First-principles data

| Compound | Space group | Case | Functional | Remark | Result |
|---|---|---|---|---|---|
| Li5Zn4 | P-3m1, #164 | - | DFT (PBEsol) | - | lowest zone-center optical phonon frequency (negative if imaginary) 75.01 1/cm; phonon-induced electrical resistivity parallel to the basal plane at 300 K 9.637 micro-ohm cm; phonon-induced electrical resistivity in the c direction at 300 K 15.64 micro-ohm cm; electron-phonon interaction constant lambda 0.455; 300 K electron mean free path 9.183 nm |
| BaIr2Ni | R3m, #160 | - | MVS | - | N(E) within ~0.2 eV of EF 0.933 states/eV per atom; average electron speed at the Fermi level 1.079 10⁵ m/s |
| OsBi2 | Pnnm | - | SevenNet-l3i5 (machine-learned potential) | - | Voigt–Reuss–Hill shear modulus 24.25 GPa; Young's modulus (Voigt–Reuss–Hill average) 67.34 GPa; Poisson's ratio νH in the Hill approximation 0.389; longitudinal sound velocity vl (polycrystalline) 3.108 km s⁻¹; transverse elastic wave velocity in the polycrystal 1.326 km s⁻¹; Debye temperature from elastic constants 153.8 K |
| ZrZnCoAl | F-43m | - | rev-vdW-DF2 | - | E_f -0.41 eV atom⁻¹ |
| GaGe2In2S6Sc | C2, #5 | - | HSE06 hybrid DFT | - | computed direct band gap 1.410 eV; hole effective mass mh* harmonically averaged over directions 0.464 m_0 |
| AuPSr | P63/mmc, #194 | - | PET-OMat-S (machine-learned potential) | - | average volume per atom 23.6 Å³ per atom |
| Br2Cs2F4Ge | I4/mmm, #139 | - | r2SCAN meta-GGA | doubtful | hole effective mass mh* harmonically averaged over directions 3.473 m_0 |
| As2H2O6Ti | P-3, #147 | - | G0W0+BSE | - | binding energy of the first direct exciton 1.174 eV; spectral position of the lowest-energy bright exciton 4.145 eV; refractive index at 589 nm including excitonic effects 2.127 |
| Ba2Cu3P | Pmm2, #25 | - | PET-OMat-S (machine-learned potential) | - | average volume per atom 24.5 Å³ per atom |
| CoPtSi4 | P4/mmm, #123 | - | BLYP | - | average volume per atom 15.5 Å³ per atom |
| GaAlN2 | P4/mmm | - | PET-MAD-S 1.6+D3(BJ) (machine-learned potential) | - | lattice thermal conductivity at 300 K, averaged over x, y and z 24.52 W/mK; lattice contribution to the thermal conductivity normal to the c axis at 300 K 25.96 W/mK; lattice thermal conductivity parallel to c (300 K) 21.62 W/mK; directionally averaged lattice thermal conductivity at 300 K without isotope scattering 24.70 W/mK |
| PdSi2Zr2 | P4/mbm, #127 | - | r2SCAN meta-GGA | - | E_f -0.96 eV atom⁻¹ |
| BeCd2ZnTe4 | R3m | +3% biaxial strain in the (0001) plane | DFT (PBEsol) | without LO-TO splitting | maximum zone-center phonon frequency (no LO-TO splitting) 461 1/cm |
| Nb3Ta4 | I4/mmm, #139 | - | PET-OMat-S (machine-learned potential) | - | average volume per atom 18.3 Å³ per atom |
| Ir2MgTi | Fm-3m, #225 | - | HSE06 hybrid DFT | - | computed band gap 0.54 eV |
| 9R-barium ruthenate | R-3m, #166 | under uniaxial strain of -1.2% in the [11-20] direction | PET-OMat-S (machine-learned potential) | - | strain energy 0.779 meV per atom; uniaxial stress (+ tensile, − compressive) -1.517 GPa |
| C2NbV | I41/amd, #141 | - | PET-OMat-S (machine-learned potential) | - | bulk modulus 286 GPa |
| F2INbO4 | P1, #1 | - | r²SCAN+D3(BJ) | - | Voigt–Reuss–Hill shear modulus 24.26 GPa; Young's modulus (Voigt–Reuss–Hill average) 55.65 GPa; maximum zone-centre phonon frequency ω_max of the modelled cell 928.4 1/cm; Poisson's ratio νH in the Hill approximation 0.147; longitudinal sound velocity vl (polycrystalline) 3.596 km s⁻¹; transverse elastic wave velocity in the polycrystal 2.313 km s⁻¹ |
| Ge3Pd3Ti2V | Amm2, #38 | - | HSE06 hybrid DFT | not the ground state; doubtful | average volume per atom 15.1 Å³ per atom |
| ordered LiTe0.5S0.5 | Cm, #8 | - | PET-OMat-S (machine-learned potential) | - | average volume per atom 23.8 Å³ per atom |
| K2CdSnS4 | I-42m | at 1.5 GPa | DSH | - | computed direct band gap 4.075 eV |
| TiPt4Al | Cmmm | +3% biaxial strain in the (001) plane, other dimensions held | EAM (force field) | doubtful: it relaxed to a cell whose proportions differ from the given one's by over 8% | strain energy 29.49 meV per atom; half-trace of the in-plane stress tensor (compression negative) 8.972 GPa |
| B2PbS6Zr | R-3, #148 | - | DFT (PBEsol) | - | bulk modulus 57 GPa |
| Cu2In2SSe4Zn | Cm, #8 | - | SevenNet-0 (machine-learned potential) | - | Voigt–Reuss–Hill shear modulus 16.84 GPa; Young's modulus (Voigt–Reuss–Hill average) 45.48 GPa; maximum zone-centre phonon frequency ω_max of the modelled cell 266.8 1/cm; mixing enthalpy with respect to Cm Cu2ZnIn2S5 and Cm Cu2ZnIn2Se5 0.825 meV per atom; Poisson's ratio νH in the Hill approximation 0.350; longitudinal sound velocity vl (polycrystalline) 3.731 km s⁻¹ |